DFT results

| Compound | Case | Method | H–Ge bond length at the defect (64-site supercell, single k-point) [angstrom] | F–Si bond length at the defect (64-site supercell, single k-point) [angstrom] |
|---|---|---|---|---|
| zinc-blende SiGe | fluorine interstitial complexed with the hydrogen interstitial, atomically ordered alloy, C_3v-symmetric defect with q = 0 | RPBE at r2SCAN's lattice | 1.589 | 1.741 |